r2SCAN meta-GGA run on YPdSn2 (P4/nmm) finished: ρ × λ (worst axis) = 21.2 ×10⁻¹⁶ Ω m²
r2SCAN meta-GGA run on Cu3SnSeS3 (Cm) finished: real part of the dielectric function at 633 nm = 5.1, imaginary permittivity ε″ at 633 nm = 4.5